Calculated properties

HSE gives a neutral vacant Si site (site 2 of 7) in ordered Sn0.5Si3.5C (Cm) (30-atom cell, chemical potentials of the pure elements) (remark: doubtful: it includes the strain energy of another functional's geometry) an E_f of 2.62 eV. PET-OMAD-S (machine-learned potential) predicts that a neutral Pd-on-Au antisite in AuPd (Pmma) (Au-rich case, periodic cell with 32 atoms) has an E_f of 0.37 eV.